Simulation summary

r2SCAN + dilute-defect thermodynamics run on lanthanum silicide (LaSi₂) in I4₁/amd, interstitial Si, most stable open-site configuration found, dumbbells excluded (remark: not checked against measurements) finished: apparent activation energy of defect formation at 300 °C in the perfectly stoichiometric compound = 2.57 eV, apparent activation energy of defect formation at 300 °C for a 0.2 at.% La excess = 3.32 eV, apparent activation energy of defect formation at 300 °C for a 0.2 at.% Si excess = 2.19 eV
r2SCAN+rVV10 run on bare RuAl (110) substrate, O atom (bonded to C and Si) of intact adsorbed Si(OEt)4, adsorbate coverage of 1.00 per nm² (remark: at best metastable, as a reacted form is lower) finished: oxygen–carbon bond length = 1.42 Å, oxygen–silicon bond length = 1.66 Å, height along the surface normal, measured from the adsorbate-free slab's topmost heavy atom = 3.5 Å
ωB97M(2)//PBE0-D3(BJ) run on gas-phase reaction SiMe3F → SiMe2F + Me finished: reaction enthalpy for bond cleavage at 298 K = 404.2 kJ mol⁻¹
r²SCAN run on Y-doped m-Hf₀.₅Zr₀.₅O₂ (P21/c), 6.25 cat% Y, with 1.56% compensating O vacancies, lattice-matched to the polar phase's (111) plane under 0% biaxial strain, own minimum-energy orientation, cation disorder from a single Hf₁₅Zr₁₅Y₂O₆₃ SQS (remark: not checked against measurements; the monoclinic phase is strongly distorted) finished: energy difference from the polar Pca2_1 film, E − E_film(Pca2_1) = 26.5 meV per formula unit
PBEsol on HSE06 geometries run on Al₂O₃/In₀.₅Ga₀.₅As(001) stack (cation-terminated substrate), model's 48 As atoms bonded to two Ga and two In in the In0.5Ga0.5As in a stack (remark: atoms' shifts narrowly missed their lab check; one small model of the interface; the alloy is an ordered stand-in) finished: mean initial-state As 3d BE shift vs. the mean line inside the In₀.₅Ga₀.₅As = -0.02 eV, min. initial-state As 3d CLS (vs. In₀.₅Ga₀.₅As interior average) = -0.43 eV, highest initial-state As 3d binding-energy shift ΔE_B, measured from the mean peak position inside the In₀.₅Ga₀.₅As = 0.16 eV
ωB97M-V//ωB97X-D3(BJ) run on the gas-phase dissociation TeH(tBu)⁺ → TeH + tBu⁺ (remark: not checked against measurements) finished: dissociation energy at 0 K = 0.59 eV
rev-vdW-DF2 run on Al(CH₃)₂Cl* dissociation into Al(CH₃)Cl* and CH₃* on Rh(111) (remark: this method missed its lab check; it probably has a faster way to split) finished: E_a from the adsorbed reactant = 0.02 eV, transition-state level on the energy profile, with the gas-phase reactant as zero = -1.95 eV
RPBE on rescaled r2SCAN geometries (VASP) run on Au in Fm3̄m, substitutional Hf on the Au site at the (111) intrinsic stacking fault, bulk site taken as the zero of energy (remark: not checked against measurements) finished: site energy ΔE in a hexagonal (ABA) stacking environment, 1.2 Å from the central plane of the planar defect = 0.028 eV, segregation energy in a cubic-stacked layer 3.6 Å from the fault centre = -0.001 eV